crystal  symmetry  case  functional  result
3C-silicon carbide  F-43m  Na incorporated on the Si sublattice (Na_{Si})  r2SCAN meta-GGA  shortest Na–C bond length, q = -1 2.18 Å; off-center displacement of Na (charge state -1) 0.07 Å; shortest Na–C bond length, q = -2 2.18 Å; off-center displacement of Na (charge state -2) 0.03 Å
B4C  Cm  interstitial Na  DD-RSH-CAM  shortest Na–C bond length, q = +1 1.91 Å